Simulation summary

Within r2SCAN+rVV10, a substitutional W impurity at the Ca site (W<sub>Ca</sub>) in hexagonal CaYPd<sub>4</sub>In<sub>2</sub> in P-6m2 (1 out of 4) is found to have a substitution energy of 3.91 eV.

Within PET-OMat-S (machine-learned potential), a substitutional Cu impurity at the Co site (Cu<sub>Co</sub>) in cubic Y<sub>2</sub>CoZn in Fm-3m (1 out of 8) is found to have a substitution energy of -0.32 eV.

AgZnGaTe3 in Cm was studied in HSE12 (remark: doubtful), where its hole mass (harmonic mean over directions) equals 0.260 m_e.

hexagonal Mg<sub>3</sub>La<sub>3</sub>AuIn<sub>2</sub> in P-62m was studied in PET-OMat-S (machine-learned potential), where its lowest optical phonon at the zone centre (negative if imaginary) equals 54.39 cm⁻¹.

Within r2SCAN, a neutral P vacancy (V<sub>P</sub>) in σ-nickel(II) pyrophosphate (44-atom host supercell) (remark: not the ground state) is found to have a net spin moment of the cell of 17 μB and a largest spin moment on one atom of 1.767 μB.

Within r2SCAN, tetragonal SrMg<sub>4</sub> in I4/m (remark: without LO-TO splitting) is found to have a highest zone-center phonon of 294 cm⁻¹.

the (10-10) rhombohedral AcTlSe<sub>2</sub> surface in R-3m (slab thickness = 13.0 Å) was studied in BEEF-vdW (remark: doubtful: it includes the strain energy of another functional's geometry), where its surface energy equals 0.65 J/m².

triclinic CsVSSe<sub>2</sub> in P-1 was studied in HSE12, where its magnetic moment equals 0.20 μB per atom.

A neutral Ag interstitial in rock-salt InAs in Fm-3m (32-atom cell, In-rich) was studied in r2SCAN, where its formation energy equals 0.52 eV.

A neutral Bi-on-Ti antisite (site 2 of 2) in Ti4InBiN2 in P-6m2 (32-atom cell) was studied in PBEsol, where its density of states within about 0.4 eV of the Fermi level equals 0.614 states/eV per atom.

Within HSE06, a neutral Cu vacancy in BaCuO2 in P4/mmm (32-atom cell, from the pure elements) (remark: doubtful: it includes the strain energy of another functional's geometry) is found to have a formation energy of 1.00 eV.

trigonal Hf<sub>2</sub>ZrC<sub>2</sub>N in P3m1 was studied in PBEsol, where its formation energy equals -1.34 eV per atom.

Within PBEsol, the (100) tetragonal silver antimony sulfide surface in P4mm (slab thickness = 8.2 Å) is found to have a surface energy of 0.27 J/m².

Within PET-MAD-S 1.6 (machine-learned potential), orthorhombic YSc<sub>2</sub>N<sub>3</sub> in Cmcm (remark: without LO-TO splitting) is found to have a highest zone-center phonon of 601 cm⁻¹.

the (0001) rhombohedral ZrTi<sub>2</sub>Ni<sub>9</sub> surface in R-3m (slab thickness = 18.7 Å) was studied in r2SCAN, where its density of states within about 0.2 eV of the Fermi level equals 0.362 states/eV per atom.

the (100) tetragonal La<sub>2</sub>Pd<sub>4</sub>P<sub>3</sub> surface in I-4m2 (slab thickness = 6.2 Å) was studied in MACE-MPA-0 (machine-learned potential), where its surface energy equals 1.23 J/m².